Task: estimate the r²SCAN+rVV10 result for ordered Mg0.5Zn0.5Se(112) (P-4m2, No. 115).
Answer: surface energy 0.6 J/m²

Q: What does r²SCAN give for Ti7MoC16O48(10-1) (P-1, No. 2)?
A: The surface energy is 0.6 J/m².

Task: estimate the r²SCAN result for a (3-2-12) slab of ruthenium aluminum germanide Ru4AlGe3 (R3, No. 146).
Answer: surface energy 2.2 J/m²

Q: What does LDA give for wurtzite-derived WZn3N4(010)?
A: The surface energy is 1.1 J/m².

Q: What does r²SCAN give for Ag2SiSe3(001) (P21/c, No. 14)?
A: The surface energy is 0.2 J/m².

Task: estimate the r²SCAN result for a (11-23) slab of hafnium nickel silicide Hf2Ni3Si (P63/mmc, No. 194) (nonmagnetic calculation).
Answer: surface energy 2.3 J/m²

Q: What does r²SCAN+U give for α-FeBiO3(11-20)?
A: The surface energy is 1.1 J/m².

Q: What does r²SCAN give for a (201) slab of scandium germanide Sc3Ge2 (P4/mbm, No. 127)?
A: The surface energy is 1.4 J/m².

Q: What does r²SCAN give for olivine-type GaYCaO4(121) (differently terminated) (remark: may be polar)?
A: The surface energy is 1.5 J/m².

Task: estimate the r²SCAN result for the (10-13) surface of Zr2TiN (P63/mmc).
Answer: surface energy 1.9 J/m²

Q: What does r²SCAN give for a (20-25) slab of nickel silicide Ni2Si3 (P63/mmc, No. 194) (nonmagnetic calculation)?
A: The surface energy is 1.7 J/m².

Task: estimate the PBEsol result for a (011) slab of calcium titanium tin oxide CaTi2SnO6 (Amm2, No. 38) (remark: may be polar).
Answer: surface energy 0.9 J/m²